DFT results

According to LAK + Boltzmann transport, O/Cu(100) (fcc Cu) at 3.9 O atoms/nm² after random deposition and annealing (mean of 2 samples, 102 Å² surface cell) (remark: the same calculation in r2SCAN missed its lab check; the samples are probably one ordered structure) has a surface diffuseness 1 − p (0 = fully specular) of 0.691 and an excess resistivity × film thickness per surface, thick-film limit of 7.88 μΩ cm nm.
According to r²SCAN + Boltzmann transport, P21/m AuAl(010) with one adsorbed H atom per cell (160 Å² surface cell, cell with β = 92°) (remark: this method missed its lab check on pure metals; a wider cell would probably scatter more) has a surface diffuseness 1 − p (0 = fully specular) of 0.319, a thickness-normalized surface resistivity contribution, Δρ·t per surface, thick film, current-direction average of 6.53 μΩ cm nm, a surface-scattering contribution to the resistivity–thickness product per surface, thick-film limit, current along [100] of 9.01 μΩ cm nm, an added resistivity times thickness per surface of a thick film (current perpendicular to [100]) of 4.04 μΩ cm nm, a per-defect diffuse scattering cross section of 13.8 Å² and an increase in ρt over the clean surface, normalized to 1 defect per nm² of 2.82 μΩ cm nm.
According to r²SCAN + Boltzmann transport, hcp Ru(0001) with an ordered adlayer of one H atom per primitive surface cell (primitive surface cell) (remark: this method missed its lab check; the layer's order was imposed; the layer has no moiré or disorder to scatter from) has a surface diffuseness 1 − p (0 = fully specular) of 0.018 and an excess resistivity × film thickness per surface, thick-film limit of 0.13 μΩ cm nm.
According to LAK + Boltzmann transport, clean, flat fcc Al(100) surface (128 Å² surface cell) (remark: the same calculation in r2SCAN missed its lab check) has a surface diffuseness 1 − p (0 = fully specular) of 0.069, an excess resistivity × film thickness per surface, thick-film limit of 0.80 μΩ cm nm, a complement of the specularity parameter, 1 - p, before structural relaxation (0 for specular scattering) of 0.066 and a thickness-normalized surface resistivity contribution, Δρ·t per surface, thick film, hypothetical perfectly diffuse surface of 11.58 μΩ cm nm.
According to LAK + Boltzmann transport, C/RhAl(110), CsCl-type substrate, C coverage of 8.0 atoms/nm² after random deposition and anneal (mean of 2 samples, 100 Å² surface cell) (remark: the same calculation in r2SCAN missed its lab check on pure metals; a wider cell would probably scatter more) has a surface diffuseness 1 − p (0 = fully specular) of 0.668, a thickness-normalized surface resistivity contribution, Δρ·t per surface, thick film, current-direction average of 19.56 μΩ cm nm, a surface-scattering contribution to the resistivity–thickness product per surface, thick-film limit, current along [001] of 24.13 μΩ cm nm and a surface-scattering contribution to the resistivity–thickness product per surface, thick-film limit, current along [1-10] of 15.12 μΩ cm nm.
According to LAK + Boltzmann transport, fcc Rh(100) under a thin melt-quenched TaN layer (layer of 43 atoms per nm², mean of 2 samples, 116 Å² surface cell) (remark: the same calculation in r2SCAN missed its lab check; a learned potential made the layer) has a surface diffuseness 1 − p (0 = fully specular) of 0.775 and an excess resistivity × film thickness per surface, thick-film limit of 5.11 μΩ cm nm.
At the r²SCAN + Boltzmann transport level, clean, flat fcc Rh(100) surface (116 Å² surface cell) (remark: this method missed its lab check) shows a surface diffuseness 1 − p (0 = fully specular) of 0.409, an excess resistivity × film thickness per surface, thick-film limit of 2.73 μΩ cm nm, a complement of the specularity parameter, 1 - p, before structural relaxation (0 for specular scattering) of 0.436 and a thickness-normalized surface resistivity contribution, Δρ·t per surface, thick film, hypothetical perfectly diffuse surface of 6.66 μΩ cm nm.
At the LAK + Boltzmann transport level, L12 Ni3Si(111) with a flat, clean surface (primitive surface cell) (remark: the same calculation in r2SCAN missed its lab check on pure metals) shows a surface diffuseness 1 − p (0 = fully specular) of 0.652, an excess resistivity × film thickness per surface, thick-film limit of 29.65 μΩ cm nm, a complement of the specularity parameter, 1 - p, before structural relaxation (0 for specular scattering) of 0.655 and a thickness-normalized surface resistivity contribution, Δρ·t per surface, thick film, hypothetical perfectly diffuse surface of 45.50 μΩ cm nm.
At the PBEsol + Boltzmann transport level, fcc Al(111) surface covered by a thin Al2O3 layer quenched from the melt (layer of 50 atoms per nm², mean of 2 samples, 111 Å² surface cell) (remark: the same calculation in r2SCAN missed its lab check; a learned potential made the layer) shows a surface diffuseness 1 − p (0 = fully specular) of 0.808 and an excess resistivity × film thickness per surface, thick-film limit of 7.22 μΩ cm nm.
According to LAK + Boltzmann transport, Al-terminated θ-CuAl2(110) roughened by a compact island of about half a monolayer of its own atoms (cut with its top layer 1.35 Å above the next (Al) layer, termination variant 1, 163 Å² surface cell) (remark: the same calculation in r2SCAN missed its lab check on pure metals) has a surface diffuseness 1 − p (0 = fully specular) of 0.850, a thickness-normalized surface resistivity contribution, Δρ·t per surface, thick film, current-direction average of 11.43 μΩ cm nm, a surface-scattering contribution to the resistivity–thickness product per surface, thick-film limit, current along [001] of 11.29 μΩ cm nm and a surface-scattering contribution to the resistivity–thickness product per surface, thick-film limit, current along [1-10] of 11.57 μΩ cm nm.
According to PBEsol + Boltzmann transport, Mo/Si-terminated A15 Mo3Si(100) with 8.4 O atoms per nm², deposited at random and annealed (mean of 2 samples, 95 Å² surface cell) (remark: the same calculation in r2SCAN missed its lab check on pure metals) has a surface diffuseness 1 − p (0 = fully specular) of 0.697, a thickness-normalized surface resistivity contribution, Δρ·t per surface, thick film, current-direction average of 13.82 μΩ cm nm, a surface-scattering resistivity × thickness per surface of a thick film, for transport along the more conductive of two perpendicular surface axes of 13.13 μΩ cm nm and a resistivity increase times film thickness per surface in the thick-film limit, for current along the more resistive of two perpendicular surface axes of 14.53 μΩ cm nm.
At the r²SCAN + Boltzmann transport level, bcc W(110) with one surface W vacancy per cell (114 Å² surface cell) (remark: this method missed its lab check) shows a surface diffuseness 1 − p (0 = fully specular) of 0.408, a thickness-normalized surface resistivity contribution, Δρ·t per surface, thick film, current-direction average of 5.94 μΩ cm nm, a surface-scattering contribution to the resistivity–thickness product per surface, thick-film limit, current along [001] of 7.07 μΩ cm nm, a surface-scattering contribution to the resistivity–thickness product per surface, thick-film limit, current along [1-10] of 4.81 μΩ cm nm, a per-defect diffuse scattering cross section of 41.8 Å² and an increase in ρt over the clean surface, normalized to 1 defect per nm² of 6.08 μΩ cm nm.
At the PBEsol + Boltzmann transport level, Al-terminated CsCl-type NiAl(100) roughened by a compact island of about half a monolayer of its own atoms (131 Å² surface cell) (remark: the same calculation in r2SCAN missed its lab check on pure metals) shows a surface diffuseness 1 − p (0 = fully specular) of 0.826 and an excess resistivity × film thickness per surface, thick-film limit of 9.47 μΩ cm nm.
According to PBEsol + Boltzmann transport, D022 Al3Ti(112) with a flat, clean surface (110 Å² surface cell) (remark: the same calculation in r2SCAN missed its lab check on pure metals) has a surface diffuseness 1 − p (0 = fully specular) of 0.713, a thickness-normalized surface resistivity contribution, Δρ·t per surface, thick film, current-direction average of 17.99 μΩ cm nm, a surface-scattering contribution to the resistivity–thickness product per surface, thick-film limit, current along [11-1] of 18.66 μΩ cm nm, a surface-scattering contribution to the resistivity–thickness product per surface, thick-film limit, current along [1-10] of 17.36 μΩ cm nm, a complement of the specularity parameter, 1 - p, before structural relaxation (0 for specular scattering) of 0.699 and a thickness-normalized surface resistivity contribution, Δρ·t per surface, thick film, hypothetical perfectly diffuse surface of 25.22 μΩ cm nm.
According to LAK + Boltzmann transport, clean, flat fcc Ir(310) surface (primitive surface cell) (remark: the same calculation in r2SCAN missed its lab check) has a surface diffuseness 1 − p (0 = fully specular) of 0.808, a thickness-normalized surface resistivity contribution, Δρ·t per surface, thick film, current-direction average of 6.12 μΩ cm nm, a surface-scattering contribution to the resistivity–thickness product per surface, thick-film limit, current along [001] of 6.06 μΩ cm nm, a surface-scattering contribution to the resistivity–thickness product per surface, thick-film limit, current along [1-30] of 6.17 μΩ cm nm, a complement of the specularity parameter, 1 - p, before structural relaxation (0 for specular scattering) of 0.779 and a thickness-normalized surface resistivity contribution, Δρ·t per surface, thick film, hypothetical perfectly diffuse surface of 7.57 μΩ cm nm.
According to r²SCAN + Boltzmann transport, fluorite AuAl2(110) roughened by 0.5 monolayer of its own atoms on random lattice sites (mean of 2 samples, 153 Å² surface cell) (remark: this method missed its lab check on pure metals; the bare face reconstructs in this cell) has a surface diffuseness 1 − p (0 = fully specular) of 0.805, a thickness-normalized surface resistivity contribution, Δρ·t per surface, thick film, current-direction average of 14.29 μΩ cm nm, a surface-scattering contribution to the resistivity–thickness product per surface, thick-film limit, current along [1-10] of 14.38 μΩ cm nm and a surface-scattering contribution to the resistivity–thickness product per surface, thick-film limit, current along [001] of 14.20 μΩ cm nm.
At the PBEsol + Boltzmann transport level, bcc Mo(211) with one surface Mo vacancy per cell (146 Å² surface cell) (remark: the same calculation in r2SCAN missed its lab check) shows a surface diffuseness 1 − p (0 = fully specular) of 0.668, a thickness-normalized surface resistivity contribution, Δρ·t per surface, thick film, current-direction average of 7.44 μΩ cm nm, a surface-scattering contribution to the resistivity–thickness product per surface, thick-film limit, current along [1-1-1] of 6.45 μΩ cm nm, a surface-scattering contribution to the resistivity–thickness product per surface, thick-film limit, current along [01-1] of 8.43 μΩ cm nm, a per-defect diffuse scattering cross section of 35.1 Å² and an increase in ρt over the clean surface, normalized to 1 defect per nm² of 3.91 μΩ cm nm.
According to r²SCAN + Boltzmann transport, Ni-terminated fluorite NiSi2(100) with a flat, clean surface (primitive surface cell) (remark: this method missed its lab check on pure metals) has a surface diffuseness 1 − p (0 = fully specular) of 0.131, an excess resistivity × film thickness per surface, thick-film limit of 2.64 μΩ cm nm, a complement of the specularity parameter, 1 - p, before structural relaxation (0 for specular scattering) of 0.249 and a thickness-normalized surface resistivity contribution, Δρ·t per surface, thick film, hypothetical perfectly diffuse surface of 20.18 μΩ cm nm.
According to LAK + Boltzmann transport, Pmmn Cu3Al(100) under a thin melt-quenched SiO2 layer (layer of 39 atoms per nm², mean of 2 samples, 92 Å² surface cell, with the a axis shorter than b) (remark: the same calculation in r2SCAN missed its lab check on pure metals; a learned potential made the layer) has a surface diffuseness 1 − p (0 = fully specular) of 0.513, a thickness-normalized surface resistivity contribution, Δρ·t per surface, thick film, current-direction average of 9.05 μΩ cm nm, a surface-scattering contribution to the resistivity–thickness product per surface, thick-film limit, current along [001] of 8.59 μΩ cm nm and a surface-scattering contribution to the resistivity–thickness product per surface, thick-film limit, current along [010] of 9.52 μΩ cm nm.
At the PBEsol + spin-orbit coupling + Boltzmann transport level, flat, uncovered (100) face of IrSi in the MnP structure, ending in a layer of Si atoms (cut with its top layer 0.76 Å above the next (Si) layer, primitive surface cell) (remark: the same calculation in r2SCAN missed its lab check on pure metals) shows a surface diffuseness 1 − p (0 = fully specular) of 0.577, a thickness-normalized surface resistivity contribution, Δρ·t per surface, thick film, current-direction average of 12.27 μΩ cm nm, a surface-scattering contribution to the resistivity–thickness product per surface, thick-film limit, current along [010] of 1.51 μΩ cm nm, a surface-scattering contribution to the resistivity–thickness product per surface, thick-film limit, current along [001] of 23.06 μΩ cm nm, a complement of the specularity parameter, 1 - p, before structural relaxation (0 for specular scattering) of 0.622 and a thickness-normalized surface resistivity contribution, Δρ·t per surface, thick film, hypothetical perfectly diffuse surface of 21.27 μΩ cm nm.
According to r²SCAN + Boltzmann transport, Pd/Si-terminated Fe2P-type Pd2Si(0001) with one adsorbed H atom per cell (cut with its top layer 1.75 Å above the next (Pd/Si) layer, termination variant 1, 145 Å² surface cell) (remark: this method missed its lab check on pure metals) has a surface diffuseness 1 − p (0 = fully specular) of 0.224, an excess resistivity × film thickness per surface, thick-film limit of 11.18 μΩ cm nm, a per-defect diffuse scattering cross section of 23.7 Å² and an increase in ρt over the clean surface, normalized to 1 defect per nm² of 11.81 μΩ cm nm.
At the LAK + Boltzmann transport level, Al-terminated C2/m CuAl(001) with 15.8 O atoms per nm², deposited at random and annealed (mean of 2 samples, cut with its top layer 0.22 Å above the next (Al) layer, termination variant 1, 146 Å² surface cell, cell with β = 125°) (remark: the same calculation in r2SCAN missed its lab check on pure metals; the bare face reconstructs in this cell) shows a surface diffuseness 1 − p (0 = fully specular) of 0.571, a thickness-normalized surface resistivity contribution, Δρ·t per surface, thick film, current-direction average of 13.41 μΩ cm nm, a surface-scattering contribution to the resistivity–thickness product per surface, thick-film limit, current along [010] of 9.54 μΩ cm nm and a surface-scattering contribution to the resistivity–thickness product per surface, thick-film limit, current along [100] of 17.26 μΩ cm nm.
According to r²SCAN + Boltzmann transport, silicon-terminated C11b WSi2(101) with an atomically flat, uncontaminated surface (cut with its top layer 0.98 Å above the next (Si) layer, primitive surface cell) (remark: this method missed its lab check on pure metals) has a surface diffuseness 1 − p (0 = fully specular) of 0.477, a thickness-normalized surface resistivity contribution, Δρ·t per surface, thick film, current-direction average of 48.26 μΩ cm nm, a surface-scattering contribution to the resistivity–thickness product per surface, thick-film limit, current along [010] of 4.40 μΩ cm nm, a surface-scattering contribution to the resistivity–thickness product per surface, thick-film limit, current along [10-1] of 90.64 μΩ cm nm, a complement of the specularity parameter, 1 - p, before structural relaxation (0 for specular scattering) of 0.480 and a thickness-normalized surface resistivity contribution, Δρ·t per surface, thick film, hypothetical perfectly diffuse surface of 101.11 μΩ cm nm.
According to PBEsol + Boltzmann transport, Al-terminated D022 Al3Nb(101) with a flat, clean surface (cut with its top layer 0.88 Å above the next (Al) layer, termination variant 1, primitive surface cell) (remark: the same calculation in r2SCAN missed its lab check on pure metals) has a surface diffuseness 1 − p (0 = fully specular) of 0.512, a thickness-normalized surface resistivity contribution, Δρ·t per surface, thick film, current-direction average of 71.29 μΩ cm nm, a surface-scattering contribution to the resistivity–thickness product per surface, thick-film limit, current along [010] of 27.27 μΩ cm nm, a surface-scattering contribution to the resistivity–thickness product per surface, thick-film limit, current along [10-1] of 114.28 μΩ cm nm, a complement of the specularity parameter, 1 - p, before structural relaxation (0 for specular scattering) of 0.521 and a thickness-normalized surface resistivity contribution, Δρ·t per surface, thick film, hypothetical perfectly diffuse surface of 139.25 μΩ cm nm.